{"compound": "tetragonal PrAgAl3", "space_group": "I4mm", "system": "-0.75% equibiaxial strain in (100)", "method": "HSE", "cell volume per atom [Å³/atom]": 20.4}